{"formula": "amorphous hydrogenated silicon carbonitride (a-SiCN:H) containing 39 at.% hydrogen (Si₃₆N₂₂C₂₈H₅₄ model)", "case": "reaction Si-CH3 + NH3 → Si-NH2 + CH4 of one molecule with one Si-CH3 bond, prior to the molecule's approach to one 1.87 Å bond taken as typical, where the attacked silicon bonds to 1 N and 3 C and the departing carbon to 3 H and 1 Si, making angles of 105°, 113° and 116° with the bond", "xc": "r2SCAN+rVV10", "remark": "the glass is a bond-switching model", "QTAIM charge of the attacked Si center [e]": 2.89, "Bader effective charge of the departing C atom [e]": -0.76}
{"formula": "fluorine-doped silicate glass (SiOF) with 7 at% F (Si₃₆F₈O₆₈ supercell)", "case": "reaction Si-F + NH3 → Si-NH2 + HF of one molecule with one Si-F bond, at one 1.58 Å bond picked for a low product, with the attacked Si bonded to 1 F and 3 O, and the leaving F to 1 Si, before the molecule comes", "xc": "r2SCAN+rVV10", "remark": "the glass is a bond-switching model", "QTAIM charge of the attacked Si center [e]": 3.28, "Bader effective charge of the departing F atom [e]": -0.84}
{"formula": "low-k organosilicate glass (SiCOH) with a 2:3 CH3:Si ratio (Si₂₇C₁₈O₄₅H₅₄ supercell)", "case": "reaction Si-CH3 + H2 → Si-H + CH4 of one molecule with one Si-CH3 bond, at one 1.84 Å bond picked for a low product, with the attacked Si bonded to 3 O and 1 C, and the leaving C to 3 H and 1 Si at angles of 107°, 112° and 113° to the bond, before the molecule comes", "xc": "r2SCAN+rVV10", "remark": "the glass is a bond-switching model", "QTAIM charge of the attacked Si center [e]": 3.15, "Bader effective charge of the departing C atom [e]": -0.76}
{"formula": "hydrogenated amorphous silicon nitride (a-SiN:H, 20 at.% H, Si₄₄N₆₂H₂₆ supercell)", "case": "reaction Si-H + NH3 → Si-NH2 + H2 of one molecule with one Si-H bond, at one 1.48 Å bond picked for a low transition state, with the attacked Si bonded to H at 1.48, N at 1.72, N at 1.73 and N at 1.75 Å, and the leaving H to 1 Si, before the molecule comes", "xc": "r2SCAN+rVV10", "remark": "the glass is a bond-switching model", "QTAIM charge of the attacked Si center [e]": 3.00, "Bader effective charge of the departing H atom [e]": -0.68}
{"formula": "amorphous SiO₂ (densified)", "case": "reaction Si-O + HF → Si-F + H-O of one molecule with one Si-O bond, saddle-point geometry for one typical bond, originally r(Si–O) = 1.62 Å, θ(Si–O–Si) = 139°, CN(attacked Si) = 4 O, CN(leaving O) = 2 Si", "xc": "r2SCAN+rVV10", "remark": "the glass is a bond-switching model; the attacked bond doesn't fully break", "QTAIM charge of the attacked Si center [e]": 3.27, "Bader effective charge of the departing O atom [e]": -1.56, "Bader charge q of the F from the incoming molecule [e]": -0.82, "Bader charge of the transferred hydrogen [e]": 0.68}
{"formula": "SiOCN glass (H atomic fraction 11%, model stoichiometry Si₄₀O₄₀N₁₈C₁₀H₁₄)", "case": "reaction Si-N + H2 → Si-H + H-N of one molecule with one Si-N bond, at one 1.73 Å bond picked as typical, with the attacked Si bonded to 2 O, 1 N and 1 C, and the leaving N to 3 Si at angles of 116° and 118° to the bond, with the molecule beside it, before it reacts", "xc": "r2SCAN+rVV10", "remark": "the glass is a bond-switching model", "QTAIM charge of the attacked Si center [e]": 3.09, "Bader effective charge of the departing N atom [e]": -2.32, "Bader effective charge of the attacking H atom from the molecule [e]": 0.01, "Bader charge of the transferred hydrogen [e]": -0.01}
{"formula": "a-SiC:H with 42 at.% H (modeled as Si₄₀C₄₄H₆₀)", "case": "reaction Si-H + H2 → Si-H + H2 of one molecule with one Si-H bond, at one 1.49 Å bond picked for a low transition state, with the attacked Si bonded to 1 H and 3 C, and the leaving H to 1 Si, in the product", "xc": "r2SCAN+rVV10", "remark": "the glass is a bond-switching model", "QTAIM charge of the attacked Si center [e]": 2.71, "Bader effective charge of the attacking H atom from the molecule [e]": -0.67}
{"formula": "amorphous carbon-doped silicon oxide (SiCOH) with a methyl/Si molar ratio of one third (represented by Si₃₀C₁₀O₅₅H₃₀)", "case": "reaction Si-O + HF → Si-F + H-O of one molecule with one Si-O bond, saddle-point geometry for one typical bond, originally r(Si–O) = 1.62 Å, θ(Si–O–Si) = 132°, CN(attacked Si) = 4 O, CN(leaving O) = 2 Si", "xc": "r2SCAN+rVV10", "remark": "the glass is a bond-switching model; the highest of 2 saddles", "QTAIM charge of the attacked Si center [e]": 3.28, "Bader effective charge of the departing O atom [e]": -1.55, "Bader charge q of the F from the incoming molecule [e]": -0.81, "Bader charge of the transferred hydrogen [e]": 0.69}
{"formula": "glassy phosphosilicate network of composition Si₃₂P₄O₇₄ with 0.125 P atoms per Si", "case": "reaction Si-O + HBr → Si-Br + H-O of one molecule with one Si-O bond, saddle-point geometry for one typical bond, originally r(Si–O) = 1.62 Å, θ(Si–O–Si) = 148°, CN(attacked Si) = 4 O, CN(leaving O) = 2 Si", "xc": "r2SCAN+rVV10", "remark": "the glass is a bond-switching model", "QTAIM charge of the attacked Si center [e]": 3.19, "Bader effective charge of the departing O atom [e]": -1.54, "Bader charge q of the Br from the incoming molecule [e]": -0.63, "Bader charge of the transferred hydrogen [e]": 0.62}
{"formula": "carbon-bridged OSG (SiCOH) with bridging CH₂:O = 1:3 (model Si₃₂C₁₆O₄₈H₃₂)", "case": "reaction Si-O + HF → Si-F + H-O of one molecule with one Si-O bond, at one 1.62 Å bond picked for a low product, with the attacked Si bonded to 4 O, and the leaving O to 2 Si at an angle of 162° to the bond, with the molecule beside it, before it reacts", "xc": "r2SCAN+rVV10", "remark": "the glass is a bond-switching model", "QTAIM charge of the attacked Si center [e]": 3.28, "Bader effective charge of the departing O atom [e]": -1.64, "Bader charge q of the F from the incoming molecule [e]": -0.80, "Bader charge of the transferred hydrogen [e]": 0.76}
{"formula": "SiBCN glass (H atomic fraction 8%, model stoichiometry Si₂₈B₂₄N₅₄C₈H₁₀)", "case": "reaction Si-N + H2 → Si-H + H-N of one molecule with one Si-N bond, at one 1.97 Å bond picked for a low transition state, with the attacked Si bonded to 4 N, and the leaving N to 1 B and 3 Si at angles of 82°, 106° and 126° to the bond, at the transition state", "xc": "r2SCAN+rVV10", "remark": "the glass is a bond-switching model", "QTAIM charge of the attacked Si center [e]": 3.01, "Bader effective charge of the departing N atom [e]": -2.26, "Bader effective charge of the attacking H atom from the molecule [e]": -0.12, "Bader charge of the transferred hydrogen [e]": 0.08}
{"formula": "amorphous Si2N2O", "case": "reaction Si-N + H2 → Si-H + H-N of one molecule with one Si-N bond, at one 1.88 Å bond picked for a low transition state and for a low product, with the attacked Si bonded to 4 N, and the leaving N to 3 Si at angles of 89° and 156° to the bond, in the product", "xc": "r2SCAN+rVV10", "remark": "a learned potential made the glass", "QTAIM charge of the attacked Si center [e]": 3.00, "Bader effective charge of the departing N atom [e]": -2.01, "Bader effective charge of the attacking H atom from the molecule [e]": -0.67, "Bader charge of the transferred hydrogen [e]": 0.45}
{"formula": "a-Si₄O₅N₂", "case": "reaction Si-N + H2O → Si-OH + H-N of one molecule with one Si-N bond, at one 1.75 Å bond picked for a low transition state, with the attacked Si bonded to 2 O and 2 N, and the leaving N to 3 Si at angles of 115° and 129° to the bond, before the molecule comes", "xc": "r2SCAN+rVV10", "remark": "a learned potential made the glass", "QTAIM charge of the attacked Si center [e]": 3.17, "Bader effective charge of the departing N atom [e]": -2.30}